Computed values

Task: estimate the rev-vdW-DF2 result for scission of surface-bound Al(CH3)3F into surface-bound Al(CH3)2F and CH3 on Rh(111) (remark: this method puts whole depositions too far uphill; a bond is so stretched that an adsorbate may be little more than its pieces; a pose with a barely broken bond is lower).
Answer: ΔE of reaction with adsorbates at infinite separation -1.49 eV

Task: estimate the rev-vdW-DF2 result for the reaction HCHO* → HCO* + H* on Al-terminated RuAl(100) (remark: not checked against measurements).
Answer: ΔE of reaction with adsorbates at infinite separation 0.58 eV

Q: What does r²SCAN+rVV10//rev-vdW-DF2 give for the reaction CH2CC* + O* → CHCC* + OH* on Ni(111) (remark: not checked against measurements)?
A: The ΔE of reaction with adsorbates at infinite separation is 0.27 eV.

Q: What does RPBE//r²SCAN+rVV10 give for the reaction H(g) + H* → H2(g) (abstraction by a radical) at a surface Si atom on H-covered Si(111) (1.15 nm² cell) (remark: not checked against measurements)?
A: The reaction energy from separated reactants to separated products is -1.23 eV, the product-complex energy relative to the separated reactants (products adsorbed, not yet desorbed) is -1.23 eV and the desorption energy of the gas-phase product is 0.00 eV.

Task: estimate the optB88-vdW//rev-vdW-DF2 result for the reaction Al(CH3CH(CH3)O)(CH3)* → Al(CH3CH(CH3)O)* + CH3* on Al-terminated γ-TiAl(110) (remark: this method puts whole depositions too far uphill).
Answer: ΔE of reaction with adsorbates at infinite separation 0.91 eV

Task: estimate the r²SCAN+rVV10//rev-vdW-DF2 result for the reaction SiH4* + Br* → SiH3* + HBr* on Si-terminated TiSi(210) (axes b < c < a) (remark: not checked against measurements).
Answer: ΔE of reaction with adsorbates at infinite separation 1.22 eV

Q: What does r²SCAN+rVV10//rev-vdW-DF2 give for the SiBrCl2(a) → SiCl2(a) + Br(a) step on the C49-TiSi2(021) slab terminated by Si (bulk cell with a < c < b) (remark: not checked against measurements)?
A: The ΔE of reaction with adsorbates at infinite separation is -0.77 eV.

Q: What does rev-vdW-DF2 give for the reaction CH3CH2CH2* → CH3CH2CH* + H* on Si-terminated NiSi2(111) (remark: not checked against measurements)?
A: The ΔE of reaction with adsorbates at infinite separation is 0.98 eV.

Task: estimate the RPBE//rev-vdW-DF2 result for the bond scission of adsorbed CH3C(CH)NH2 that gives CH3C(C)NH2* and H* on cobalt (0001) (remark: not checked against measurements).
Answer: ΔE of reaction with adsorbates at infinite separation -0.05 eV

Task: estimate the RPBE//r²SCAN+rVV10 result for the reaction Ga(CH3)3(g) + NH2* → NH(Ga(CH3)2)* + CH4(g) (exchange with a surface group; the two bonds swap partners) at a surface Ga atom on otherwise hydrogen-covered GaN(0001) surface (H on three top atoms in four, a neighbouring Ga bears H, 1.05 nm² cell) (remark: not checked against measurements; other bonds change too; the surface rearranged as it relaxed).
Answer: reaction energy from separated reactants to separated products -0.14 eV, product-complex energy relative to the separated reactants (products adsorbed, not yet desorbed) -0.08 eV and desorption energy of the gas-phase product -0.06 eV

Task: estimate the r²SCAN+rVV10//rev-vdW-DF2 result for the Langmuir–Hinshelwood step ScBr* + H* → Sc* + HBr* on the Al/Sc-terminated (111) face of Al3Sc (remark: this method puts whole depositions too far uphill).
Answer: ΔE of reaction with adsorbates at infinite separation 3.04 eV

Q: What does RPBE//rev-vdW-DF2 give for the reaction CH3N* → CH2N* + H* on Si-terminated tetragonal WSi2(112) (remark: not checked against measurements)?
A: The ΔE of reaction with adsorbates at infinite separation is 0.00 eV.

Task: estimate the optB88-vdW//rev-vdW-DF2 result for scission of surface-bound CF3C(O)O into surface-bound CF3 and CO2 on Ir(211) (remark: not checked against measurements).
Answer: ΔE of reaction with adsorbates at infinite separation -0.01 eV

Q: What does RPBE//rev-vdW-DF2 give for dissociation of adsorbed SiCl2F2 into SiClF2* and Cl* on Si-terminated TaSi2(10-12) (remark: not checked against measurements)?
A: The ΔE of reaction with adsorbates at infinite separation is -0.51 eV.

Task: estimate the rev-vdW-DF2//r²SCAN+rVV10 result for the reaction NH2* + Hthd → thd* + NH3 (Hthd = 2,2,6,6-tetramethyl-3,5-heptanedione (enol)) on a-Si3N4 slab terminated by NH2 (4.3 nm⁻²) and NH (4.3 nm⁻²) (2.33 nm² cell) (remark: not checked against measurements; its edge-sharing tetrahedra may be unusually reactive; one patch of a glass that a learned potential made; the slab has a lower form).
Answer: reaction energy from the separated reactants to the separated products -0.34 eV

Q: What does RPBE//rev-vdW-DF2 give for the reaction Ru(CH2CHCHCH2)* + O* → Ru* + CH2CHCHCH2O* on Ru(10-11) (remark: this method puts whole depositions too far uphill)?
A: The ΔE of reaction with adsorbates at infinite separation is 0.89 eV.